First-principles data

interstitial H in amorphous In-Ga oxide (In:Ga = 1:2), charge +1, as a hydroxyl whose O is bonded to Ga at 1.88 Å, Ga at 1.90 Å, with the next O 1.77 Å from H | DFT (r2SCAN) (remark: a learned potential made the glass; this method's wavenumbers just missed their lab check) | harmonic vibrational frequency of the O-H stretch: 3170 cm-1 | O–H bond distance: 0.996 Å | net Bader charge of H: 0.65 e